Relaxed structures from a DFT study of a C vacancy near the interface of Al2O3 on 4H-SiC(0001)

They can include metastable forms and reference structures, such as a clean host or a free molecule. Learned potentials proposed many of the starting structures, and made any amorphous part.

A periodic cell (Al50C74H4O81Si75), relaxed in r2SCAN:
284
Lattice="11.0974 0 0 -0.4268 11.0892 0 0.2194 0.2714 24.2736" pbc="T T T"
C 8.156 0.788 0.112
C 10.307 3.07 0.224
C 7.291 3.735 0.208
C 4.258 4.43 0.175
C 6.462 6.647 0.218
C 0.417 8.2 0.199
C 5.562 9.623 0.169
C 0.039 0.084 0.288
C 5.149 1.51 0.312
C 3.41 7.506 0.273
C 8.655 8.905 0.252
C 2.568 10.469 0.279
C 2.191 2.329 0.379
C 1.272 5.23 0.38
C 9.438 5.97 0.42
Si 6.461 0.259 0.795
Si 8.585 2.511 0.788
Si 5.583 3.262 0.84
Si 4.716 6.182 0.763
Si 6.867 8.395 0.78
Si 8.979 10.675 0.846
Si 0.438 1.831 0.888
Si 7.708 5.439 0.894
Si 1.683 7.011 0.864
Si 3.9 9.202 0.896
Si 0.852 9.889 0.878
Si 3.467 1.065 0.984
Si 2.615 4.05 1.006
Si 9.893 7.692 0.979
Si 10.684 4.733 1.052
C 6.443 0.297 2.718
C 8.576 2.519 2.721
C 5.575 3.266 2.747
C 4.706 6.223 2.703
C 6.876 8.44 2.698
C 9 10.668 2.745
C 3.446 1.058 2.829
C 0.47 1.8 2.782
C 7.704 5.464 2.776
C 1.725 6.969 2.772
C 9.855 7.703 2.833
C 3.862 9.205 2.771
C 0.89 9.923 2.771
C 2.593 4.025 2.853
C 10.695 4.738 2.881
Si 5.155 7.948 3.349
Si 1.73 0.553 3.425
Si 9.846 1.303 3.391
Si 6.868 2.029 3.362
Si 3.886 2.79 3.441
Si 8.971 4.234 3.427
Si 5.988 4.995 3.381
Si 3.015 5.763 3.423
Si 8.125 7.201 3.383
Si 2.159 8.691 3.414
Si 10.275 9.441 3.408
Si 7.292 10.164 3.366
Si 4.319 10.911 3.411
Si 0.887 3.508 3.466
Si 0.037 6.477 3.456
C 1.733 0.55 5.319
C 9.848 1.31 5.291
C 6.859 2.04 5.272
C 3.872 2.786 5.327
C 0.888 3.509 5.342
C 8.982 4.253 5.313
C 5.983 5.002 5.279
C 3.003 5.757 5.325
C 0.028 6.476 5.33
C 8.109 7.211 5.261
C 5.14 7.956 5.257
C 2.159 8.693 5.311
C 10.271 9.442 5.293
C 7.286 10.171 5.267
C 4.302 10.915 5.3
Si 6.439 0.315 5.908
Si 3.443 1.053 5.936
Si 8.559 2.532 5.926
Si 5.586 3.279 5.921
Si 10.699 4.747 5.945
Si 7.692 5.492 5.905
Si 4.716 6.241 5.923
Si 9.814 7.709 5.88
Si 6.841 8.448 5.89
Si 3.871 9.188 5.923
Si 8.993 10.674 5.909
Si 0.458 1.782 5.95
Si 2.59 4.025 5.956
Si 1.719 6.986 5.975
Si 0.877 9.908 5.951
C 9.761 7.701 7.718
C 6.436 0.322 7.793
C 3.443 1.058 7.821
C 0.467 1.778 7.839
C 8.563 2.54 7.817
C 5.59 3.289 7.81
C 2.588 4.033 7.848
C 10.705 4.749 7.827
C 7.694 5.495 7.786
C 4.712 6.249 7.813
C 6.822 8.457 7.772
C 3.867 9.198 7.819
C 0.875 9.893 7.85
C 8.997 10.68 7.791
C 1.699 6.997 7.885
Si 8.138 0.811 8.433
Si 5.165 1.56 8.426
Si 10.281 3.016 8.447
Si 4.309 4.521 8.448
Si 9.399 5.985 8.399
Si 6.431 6.734 8.435
Si 8.518 8.957 8.377
Si 5.579 9.694 8.447
Si 2.177 2.3 8.463
Si 7.296 3.793 8.455
Si 1.305 5.274 8.501
Si 3.435 7.485 8.473
Si 0.291 8.175 8.503
Si 2.587 10.42 8.468
Si 10.719 11.124 8.466
C 8.541 8.975 10.242
C 8.158 0.814 10.328
C 5.2 1.591 10.298
C 10.307 2.999 10.331
C 4.333 4.526 10.347
C 9.469 6.028 10.269
C 6.475 6.74 10.318
C 2.204 2.33 10.375
C 7.34 3.835 10.38
C 1.321 5.354 10.419
C 3.518 7.5 10.364
C 5.628 9.709 10.356
C 2.671 10.462 10.364
C -0.309 11.031 10.358
Si 9.93 7.812 10.674
Si 0.504 1.736 10.923
Si 8.584 2.533 10.899
Si 5.634 3.304 10.931
Si 4.788 6.252 10.946
Si 9.021 10.651 10.902
Si 6.445 0.346 10.974
Si 3.513 1.108 10.959
Si 2.619 4.081 10.971
Si 10.697 4.777 10.961
Si 7.801 5.6 11.005
Si 6.89 8.454 10.966
Si 3.95 9.22 10.964
Si 1.824 7.151 11.087
Si 1.088 9.796 11.109
O 10.192 8.114 12.257
H 0.521 1.695 12.397
H 4.778 6.225 12.439
O 10.511 4.682 12.538
O 9.051 10.706 12.539
O 6.244 0.444 12.622
O 3.66 1.174 12.633
O 8.461 2.442 12.561
O 5.619 3.205 12.606
O 2.795 4.04 12.649
O 7.965 5.799 12.64
O 6.911 8.344 12.576
O 3.858 9.307 12.617
O 1.943 6.884 12.729
O 1.066 9.924 12.765
Al 4.307 10.876 13.512
Al 4.029 2.888 13.554
Al 7.873 7.329 13.613
Al 10.202 9.363 13.62
Al 6.914 2.285 13.696
Al 9.379 4.026 13.702
Al 9.579 0.99 13.762
Al 2.123 8.48 13.757
Al 2.598 5.418 13.966
O 10.357 2.564 14.143
O 8.792 8.64 14.518
O 10.415 11.02 14.457
O 7.983 1.001 14.612
O 5.117 1.86 14.619
O 7.731 3.731 14.567
O 2.803 10.094 14.645
Al 1.092 10.947 14.74
O 2.014 1.594 14.835
O 3.958 4.354 14.752
O 2.976 7.062 14.79
O 0.53 8.728 14.755
O 1.28 4.524 14.961
Al 0.74 2.759 15.058
O 9.746 5.195 15.071
O 5.222 10.413 15.139
O 7.474 6.748 15.279
Al 7.9 5.07 15.747
Al 6.71 11.171 15.795
Al 0.145 5.472 15.97
Al 3.889 9.577 16.085
Al 8.178 8.319 16.207
Al 4.745 1.355 16.257
Al 4.452 4.372 16.439
Al 2.882 7.139 16.535
O 10.988 2.367 16.638
O 1.002 6.865 16.618
Al 0.41 8.601 16.588
O 0.629 10.616 16.573
O 6.246 4.338 16.758
O 6.407 1.357 16.896
O 4.579 7.973 16.851
O 2.357 8.847 16.878
O 7.42 9.973 16.864
O 3.527 11.082 17.044
O 4.051 2.75 17.138
O 9.732 8.438 17.118
O 8.866 5.022 17.326
O 3.272 5.504 17.296
Al 0.258 0.875 17.491
O 0.339 4.694 17.632
Al 6.862 2.909 17.708
Al 10.047 3.541 17.747
O 7.329 7.426 17.732
Al 1.954 10.423 17.831
O 8.544 2.58 18.047
Al 5.667 7.761 18.227
O 1.852 1.071 18.335
Al 1.87 5.155 18.416
Al 8.652 6.425 18.372
O 9.68 11.212 18.516
Al 3.266 2.097 18.582
O 0.592 9.041 18.61
Al 7.156 10.295 18.664
O 5.573 9.475 18.881
Al 9.916 9.034 18.961
O 2.365 3.538 19.2
O 10.605 2.641 19.262
Al 9.168 1.443 19.383
O 6.17 3.442 19.36
O 9.833 7.206 19.41
O 2.7 10 19.352
O 7.393 0.791 19.528
O 4.604 1.183 19.476
O 5.377 6.443 19.522
O 8.213 9.283 19.599
O 1.695 6.426 19.68
Al 4.322 10.46 19.656
O 8.143 5.477 19.782
Al 1.795 8.413 19.823
Al 6.48 5.095 19.955
Al 0.995 2.837 20.118
Al 5.902 2.045 20.467
O 3.397 8.123 20.588
Al 9.439 6.27 20.929
O 1.517 1.357 21.022
O 10.219 9.68 20.953
Al 4.431 6.882 21.062
O 9.619 1.135 21.191
O 0.684 4.179 21.195
Al 1.507 5.812 21.43
Al 8.522 9.177 21.401
O 4.52 10.324 21.424
Al 11.159 0.248 21.483
O 1.378 9.073 21.512
O 4.413 2.555 21.604
O 3.421 5.465 21.599
O 11.023 6.838 21.733
O 8.285 7.386 21.706
O 7.201 2.327 21.785
O 6.444 5.135 21.787
O 5.733 7.875 21.848
O 9.251 4.679 22.024
Al 3.033 9.331 22.028
O 7.269 10.349 21.955
Al 2.971 1.438 22.124
Al 8.26 0.931 22.371
Al 7.657 3.945 22.521
Al -0.006 8.522 22.517
Al 5.754 9.595 22.48
Al 3.925 4.062 22.621
Al 6.885 6.78 22.567
Al 10.846 4.196 22.741
O 2.755 10.958 23.025
O 0.396 0.373 23.136
O 3.517 8.038 23.116
O 9.36 9.152 23.112
O 2.589 2.815 23.175
O 1.227 5.255 23.223
H 5.338 1.773 23.492
H 9.714 6.286 23.607

A periodic cell (Al50C74H4O81Si75), relaxed in r2SCAN:
284
Lattice="11.0974 0 0 -0.4268 11.0892 0 0.2194 0.2714 24.2736" pbc="T T T"
C 8.169 0.805 0.115
C 10.315 3.091 0.222
C 7.306 3.756 0.213
C 4.272 4.445 0.171
C 6.476 6.663 0.222
C 0.429 8.216 0.196
C 5.576 9.636 0.173
C 0.048 0.101 0.286
C 5.167 1.529 0.304
C 3.422 7.517 0.286
C 8.666 8.922 0.258
C 2.58 10.483 0.283
C 2.202 2.344 0.368
C 1.282 5.246 0.373
C 9.45 5.989 0.42
Si 6.474 0.276 0.796
Si 8.596 2.531 0.791
Si 5.599 3.281 0.842
Si 4.731 6.196 0.769
Si 6.882 8.409 0.79
Si 8.99 10.693 0.848
Si 0.447 1.853 0.878
Si 7.723 5.46 0.904
Si 1.692 7.025 0.867
Si 3.916 9.216 0.9
Si 0.863 9.907 0.876
Si 3.485 1.084 0.973
Si 2.627 4.065 0.996
Si 9.905 7.709 0.983
Si 10.695 4.754 1.053
C 6.459 0.316 2.715
C 8.59 2.541 2.722
C 5.595 3.288 2.747
C 4.728 6.239 2.706
C 6.897 8.453 2.708
C 9.012 10.687 2.743
C 3.469 1.082 2.812
C 0.479 1.829 2.766
C 2.608 4.044 2.842
C 7.726 5.49 2.789
C 1.739 6.984 2.771
C 9.874 7.723 2.835
C 3.883 9.221 2.768
C 0.905 9.946 2.764
C 10.708 4.764 2.882
Si 1.749 0.59 3.393
Si 9.859 1.323 3.386
Si 6.883 2.047 3.363
Si 3.905 2.813 3.433
Si 8.989 4.255 3.436
Si 6.013 5.015 3.391
Si 3.037 5.779 3.416
Si 8.155 7.224 3.41
Si 5.177 7.963 3.355
Si 2.179 8.71 3.399
Si 10.287 9.461 3.404
Si 7.304 10.181 3.367
Si 4.334 10.929 3.404
Si 0.9 3.536 3.46
Si 0.051 6.501 3.466
C 1.755 0.608 5.263
C 9.859 1.328 5.284
C 6.874 2.056 5.271
C 3.895 2.812 5.316
C 0.902 3.546 5.335
C 9.004 4.274 5.322
C 6.02 5.022 5.29
C 3.035 5.771 5.31
C 0.05 6.505 5.345
C 8.158 7.24 5.305
C 5.168 7.969 5.262
C 2.181 8.716 5.284
C 10.288 9.471 5.283
C 7.295 10.186 5.262
C 4.316 10.931 5.289
Si 6.448 0.329 5.905
Si 3.46 1.079 5.913
Si 0.47 1.816 5.921
Si 8.574 2.55 5.925
Si 5.608 3.298 5.924
Si 2.61 4.045 5.947
Si 7.731 5.516 5.934
Si 4.745 6.252 5.924
Si 9.868 7.752 5.944
Si 6.867 8.467 5.911
Si 3.889 9.2 5.913
Si 0.906 9.974 5.867
Si 8.996 10.689 5.901
Si 10.714 4.778 5.962
Si 1.757 7.002 5.95
C 0.917 10.012 7.7
C 6.435 0.327 7.787
C 3.46 1.084 7.792
C 0.467 1.82 7.801
C 8.57 2.556 7.814
C 5.612 3.301 7.814
C 2.603 4.045 7.841
C 7.751 5.528 7.818
C 4.747 6.245 7.813
C 1.761 7.003 7.842
C 9.881 7.775 7.836
C 6.856 8.467 7.794
C 3.879 9.197 7.806
C 8.982 10.689 7.779
C 10.717 4.786 7.852
Si 8.128 0.824 8.424
Si 5.166 1.566 8.42
Si 2.179 2.302 8.436
Si 10.282 3.042 8.442
Si 6.458 6.74 8.445
Si 0.525 8.329 8.416
Si 8.55 8.968 8.444
Si 5.578 9.694 8.449
Si 2.596 10.448 8.43
Si 10.702 11.167 8.383
Si 7.315 3.814 8.462
Si 4.322 4.519 8.452
Si 1.326 5.287 8.49
Si 9.456 6.056 8.481
Si 3.469 7.469 8.46
C 8.092 0.82 10.318
C 5.137 1.547 10.292
C 2.171 2.27 10.342
C 10.282 2.998 10.329
C 6.469 6.723 10.319
C 8.45 8.977 10.316
C 2.514 10.362 10.319
C 10.678 11.043 10.258
C 7.322 3.824 10.386
C 4.319 4.485 10.357
C 1.323 5.28 10.418
C 9.486 6.095 10.36
C 3.504 7.431 10.356
C 5.536 9.687 10.355
Si 0.647 9.387 10.581
Si 3.426 0.996 10.927
Si 0.466 1.691 10.874
Si 8.557 2.524 10.887
Si 5.612 3.256 10.929
Si 4.81 6.206 10.95
Si 3.831 9.184 10.935
Si 8.944 10.666 10.871
Si 6.384 0.316 10.962
Si 2.62 3.973 10.983
Si 10.681 4.772 10.974
Si 7.79 5.59 11.036
Si 6.796 8.448 10.994
Si 9.796 7.909 11.065
Si 1.981 6.85 11.216
O 1.386 8.361 11.847
H 0.482 1.626 12.351
H 4.834 6.182 12.435
O 9.002 10.723 12.521
O 6.213 0.383 12.611
O 3.617 1.068 12.609
O 8.462 2.417 12.562
O 5.609 3.135 12.606
O 10.54 4.681 12.556
O 6.793 8.304 12.6
O 3.807 9.221 12.611
O 2.789 3.838 12.659
O 7.91 5.732 12.673
O 9.569 7.921 12.745
O 2.205 6.43 12.768
Al 4.014 2.759 13.53
Al 4.291 10.815 13.487
Al 7.951 7.404 13.57
Al 2.248 8.312 13.617
Al 9.548 1.062 13.694
Al 6.902 2.279 13.717
Al 9.357 4.049 13.682
Al 9.899 9.447 13.75
Al 2.655 5.243 14.01
O 10.35 2.589 14.138
O 10.477 11.091 14.311
O 0.515 8.879 14.537
O 2.739 10.095 14.547
O 7.974 0.994 14.608
O 5.102 1.786 14.609
O 7.723 3.719 14.58
O 8.479 8.996 14.687
O 3.992 4.267 14.759
O 3.005 7.072 14.801
Al 1.083 10.945 14.847
O 2.021 1.579 14.887
O 1.303 4.466 15.002
Al 0.725 2.731 15.066
O 9.757 5.159 15.072
O 5.194 10.349 15.123
O 7.613 6.784 15.267
Al 7.933 5.084 15.726
Al 6.701 11.117 15.769
Al 0.145 5.438 15.955
Al 3.832 9.562 16.043
Al 4.728 1.337 16.26
Al 8.087 8.361 16.28
Al 4.446 4.35 16.453
O 0.93 6.902 16.479
Al 2.832 7.143 16.528
Al 0.358 8.619 16.478
O 10.964 2.363 16.645
O 0.539 10.61 16.581
O 6.231 4.343 16.767
O 2.27 8.861 16.795
O 6.393 1.345 16.879
O 4.501 7.991 16.913
O 7.345 9.996 16.957
O 3.466 11.064 16.997
O 9.712 8.466 17.094
O 4.042 2.732 17.151
O 8.861 5.021 17.326
O 3.227 5.495 17.273
Al 0.226 0.898 17.542
O 0.34 4.71 17.635
Al 6.849 2.902 17.695
O 7.281 7.419 17.744
Al 10.035 3.552 17.75
Al 1.903 10.385 17.834
O 8.532 2.587 18.071
O 1.839 1.037 18.337
Al 5.621 7.766 18.262
Al 1.876 5.116 18.438
Al 8.62 6.42 18.369
O 9.655 11.213 18.542
Al 3.255 2.065 18.587
O 0.581 9.056 18.625
Al 7.114 10.307 18.719
Al 9.902 9.044 18.948
O 5.556 9.458 18.946
O 10.617 2.628 19.248
O 2.36 3.51 19.208
O 2.713 9.949 19.312
Al 9.152 1.452 19.401
O 6.156 3.436 19.356
O 9.812 7.211 19.389
O 4.589 1.162 19.48
O 5.349 6.437 19.541
O 7.358 0.813 19.565
O 8.201 9.286 19.61
O 1.694 6.415 19.666
Al 4.302 10.449 19.68
O 8.122 5.48 19.784
Al 1.774 8.415 19.841
Al 6.461 5.088 19.96
Al 0.988 2.834 20.14
Al 5.917 2.03 20.459
O 3.358 8.106 20.633
Al 9.436 6.284 20.919
O 1.524 1.354 21.022
O 10.208 9.684 20.955
Al 4.422 6.885 21.09
O 9.622 1.145 21.194
O 0.676 4.189 21.194
Al 1.511 5.818 21.429
Al 8.518 9.185 21.408
O 4.503 10.319 21.441
Al 11.162 0.245 21.483
O 1.366 9.127 21.517
O 4.426 2.549 21.601
O 3.418 5.457 21.6
O 11.032 6.863 21.709
O 8.287 7.393 21.707
O 7.211 2.342 21.79
O 6.437 5.141 21.794
O 5.733 7.881 21.855
O 9.252 4.7 22.018
O 7.267 10.363 21.957
Al 2.98 1.445 22.126
Al 3.021 9.333 22.055
Al 8.265 0.945 22.38
Al 7.661 3.959 22.525
Al -0.009 8.539 22.518
Al 5.754 9.602 22.488
Al 3.946 4.062 22.619
Al 6.889 6.787 22.572
Al 10.842 4.218 22.744
O 2.755 10.97 23.032
O 0.392 0.389 23.134
O 3.52 8.036 23.128
O 9.36 9.161 23.116
O 2.597 2.832 23.162
O 1.22 5.28 23.218
H 5.367 1.796 23.484
H 9.719 6.306 23.606

A periodic cell (Al50C74H4O81Si75, charge -1, net moment 1 μB), relaxed in r2SCAN:
284
Lattice="11.0974 0 0 -0.4268 11.0892 0 0.2194 0.2714 24.2736" pbc="T T T"
C 8.17 0.789 0.117
C 10.321 3.075 0.222
C 7.307 3.739 0.209
C 4.275 4.431 0.177
C 6.476 6.648 0.22
C 0.432 8.198 0.204
C 5.576 9.62 0.175
C 0.052 0.084 0.287
C 5.168 1.511 0.316
C 3.423 7.508 0.284
C 8.67 8.905 0.26
C 2.582 10.471 0.283
C 2.208 2.329 0.379
C 1.287 5.231 0.379
C 9.454 5.971 0.426
Si 6.478 0.258 0.803
Si 8.6 2.514 0.791
Si 5.602 3.264 0.847
Si 4.733 6.182 0.772
Si 6.883 8.393 0.79
Si 0.453 1.834 0.886
Si 7.724 5.441 0.903
Si 1.698 7.01 0.874
Si 3.916 9.201 0.907
Si 0.868 9.89 0.882
Si 8.994 10.676 0.852
Si 3.486 1.066 0.986
Si 2.632 4.049 1.007
Si 9.909 7.691 0.989
Si 10.701 4.734 1.057
C 6.465 0.29 2.725
C 8.597 2.517 2.725
C 4.733 6.218 2.714
C 6.901 8.432 2.712
C 9.02 10.663 2.75
C 3.472 1.052 2.83
C 0.489 1.8 2.779
C 5.6 3.263 2.755
C 7.73 5.464 2.789
C 1.749 6.962 2.782
C 9.88 7.7 2.843
C 3.887 9.197 2.781
C 0.913 9.919 2.775
C 2.617 4.02 2.854
C 10.717 4.737 2.887
Si 1.754 0.554 3.422
Si 9.867 1.299 3.396
Si 6.891 2.022 3.372
Si 3.911 2.783 3.449
Si 8.997 4.231 3.439
Si 6.018 4.99 3.401
Si 3.045 5.754 3.433
Si 8.157 7.198 3.409
Si 5.182 7.94 3.37
Si 2.184 8.685 3.424
Si 10.296 9.437 3.418
Si 7.314 10.156 3.378
Si 4.341 10.901 3.423
Si 0.91 3.508 3.472
Si 0.061 6.475 3.474
C 1.76 0.555 5.305
C 9.871 1.301 5.292
C 6.886 2.025 5.28
C 3.905 2.77 5.334
C 0.917 3.51 5.346
C 9.016 4.244 5.324
C 6.027 4.99 5.301
C 3.047 5.739 5.327
C 8.158 7.207 5.297
C 5.176 7.94 5.281
C 2.187 8.683 5.318
C 10.297 9.44 5.3
C 7.311 10.158 5.275
C 4.327 10.893 5.311
C 0.063 6.473 5.35
Si 6.462 0.297 5.922
Si 3.47 1.034 5.944
Si 0.481 1.783 5.946
Si 8.586 2.522 5.936
Si 5.618 3.263 5.939
Si 7.742 5.484 5.938
Si 9.867 7.714 5.932
Si 6.88 8.438 5.924
Si 0.906 9.918 5.937
Si 9.013 10.665 5.921
Si 2.625 4.009 5.968
Si 10.73 4.745 5.97
Si 4.756 6.222 5.951
Si 1.767 6.966 5.985
Si 3.896 9.164 5.952
C 6.453 0.291 7.802
C 3.469 1.02 7.824
C 0.483 1.784 7.822
C 8.588 2.527 7.821
C 5.628 3.261 7.825
C 7.767 5.492 7.819
C 4.766 6.213 7.839
C 9.856 7.725 7.796
C 6.876 8.441 7.807
C 0.903 9.925 7.807
C 9.009 10.671 7.798
C 2.629 4.001 7.853
C 10.742 4.753 7.851
C 1.773 6.956 7.877
C 3.887 9.152 7.852
Si 8.146 0.799 8.441
Si 5.181 1.526 8.438
Si 8.578 8.951 8.445
Si 10.721 11.142 8.449
Si 2.199 2.259 8.455
Si 10.3 3.021 8.457
Si 7.333 3.785 8.47
Si 4.346 4.485 8.474
Si 1.356 5.242 8.527
Si 9.478 6.019 8.471
Si 6.489 6.71 8.46
Si 3.479 7.418 8.537
Si 0.463 8.206 8.465
Si 5.595 9.658 8.473
Si 2.591 10.379 8.488
C 8.111 0.816 10.332
C 5.167 1.518 10.307
C 2.208 2.219 10.344
C 10.291 3.025 10.339
C 9.579 6.112 10.346
C 6.554 6.704 10.328
C 8.566 8.993 10.318
C 10.703 11.138 10.317
C 7.357 3.824 10.387
C 4.363 4.458 10.371
C 1.392 5.194 10.425
C 3.567 7.367 10.433
C 5.584 9.651 10.372
C 2.536 10.308 10.393
Si 0.478 1.763 10.912
Si 8.574 2.526 10.905
Si 5.645 3.241 10.94
Si 8.984 10.706 10.91
Si 6.412 0.287 10.985
Si 3.466 0.98 10.967
Si 2.656 3.914 10.981
Si 10.757 4.777 10.974
Si 7.881 5.59 11.036
Si 4.894 6.176 10.987
Si 9.963 7.934 11.007
Si 6.887 8.43 10.993
Si 3.879 9.114 10.994
Si 0.768 9.822 11.118
Si 2.208 6.55 11.516
O 1.428 7.868 12.131
H 0.493 1.735 12.386
H 4.997 6.124 12.467
O 6.229 0.338 12.62
O 3.67 1.061 12.635
O 8.434 2.452 12.568
O 5.619 3.141 12.609
O 2.75 3.7 12.639
O 10.623 4.72 12.558
O 6.893 8.28 12.592
O 3.809 9.265 12.64
O 9.047 10.8 12.555
O 8.066 5.71 12.681
O 9.708 7.995 12.671
O 0.823 10.173 12.764
Al 4.306 10.809 13.487
Al 3.998 2.766 13.551
Al 9.346 4.18 13.645
Al 8.098 7.456 13.569
Al 1.985 8.638 13.658
Al 10.03 9.551 13.738
Al 9.51 1.13 13.763
Al 6.899 2.377 13.756
Al 2.622 5.302 13.788
O 10.298 2.687 14.137
O 7.925 1.076 14.631
O 5.13 1.885 14.645
O 7.721 3.801 14.584
O 2.732 7.097 14.567
O 8.588 8.967 14.641
O 2.737 10.133 14.612
O 10.305 11.192 14.565
O 3.963 4.348 14.68
O 0.421 8.882 14.745
Al 1.007 11.002 14.69
O 1.993 1.627 14.806
O 1.293 4.518 14.929
Al 0.706 2.787 15.019
O 9.751 5.269 15.055
O 5.179 10.431 15.147
O 7.607 6.833 15.245
Al 7.935 5.152 15.724
Al 6.686 11.185 15.79
Al 0.166 5.486 15.91
Al 3.823 9.603 16.05
Al 8.108 8.397 16.239
Al 4.73 1.361 16.262
Al 4.417 4.384 16.375
Al 2.785 7.154 16.354
O 0.933 6.92 16.545
O 10.969 2.403 16.628
Al 0.35 8.655 16.567
O 0.599 10.65 16.578
O 4.523 7.966 16.747
O 6.198 4.382 16.752
O 2.311 8.861 16.834
O 6.382 1.38 16.913
O 7.353 10.027 16.927
O 3.487 11.096 17.041
O 4.018 2.769 17.113
O 9.68 8.476 17.142
O 3.212 5.54 17.189
O 8.841 5.051 17.323
Al 0.229 0.905 17.469
O 0.328 4.734 17.597
Al 6.844 2.956 17.674
Al 10.031 3.577 17.728
O 7.27 7.447 17.72
Al 1.916 10.437 17.821
O 8.522 2.607 18.049
Al 5.588 7.762 18.161
O 1.822 1.097 18.344
Al 1.863 5.18 18.373
Al 8.628 6.473 18.353
O 9.67 11.244 18.527
Al 3.246 2.116 18.559
O 0.566 9.062 18.607
Al 7.09 10.308 18.696
O 5.511 9.463 18.87
Al 9.888 9.079 18.959
O 2.356 3.567 19.177
O 10.584 2.686 19.259
O 6.162 3.456 19.349
O 2.674 9.996 19.336
Al 9.152 1.473 19.377
O 9.806 7.242 19.411
O 4.576 1.194 19.47
O 5.336 6.448 19.494
O 7.35 0.813 19.561
O 8.179 9.312 19.612
Al 4.284 10.473 19.649
O 1.687 6.432 19.661
O 8.12 5.516 19.769
Al 1.769 8.421 19.814
Al 6.461 5.112 19.933
Al 0.99 2.851 20.096
Al 5.919 2.039 20.438
O 3.362 8.122 20.606
Al 9.427 6.29 20.916
O 10.201 9.7 20.947
O 1.512 1.377 21.024
Al 4.422 6.89 21.041
O 9.612 1.154 21.189
O 0.69 4.183 21.196
Al 1.509 5.815 21.414
Al 8.514 9.189 21.406
O 4.507 10.323 21.416
Al 11.154 0.264 21.477
O 1.361 9.099 21.513
O 4.422 2.559 21.601
O 3.423 5.471 21.596
O 11.023 6.848 21.722
O 8.28 7.399 21.714
O 7.202 2.341 21.787
O 6.438 5.146 21.777
O 5.723 7.876 21.841
O 9.25 4.694 22.015
Al 3.019 9.333 22.034
O 7.262 10.359 21.968
Al 2.977 1.448 22.116
Al 8.258 0.944 22.372
Al 7.655 3.958 22.514
Al -0.007 8.526 22.523
Al 5.743 9.597 22.48
Al 3.941 4.066 22.615
Al 6.878 6.785 22.565
Al 10.848 4.211 22.736
O 2.76 10.967 23.029
O 0.393 0.366 23.134
O 3.524 8.055 23.13
O 9.366 9.152 23.117
O 2.604 2.821 23.176
O 1.23 5.27 23.221
H 5.361 1.776 23.495
H 9.726 6.29 23.612
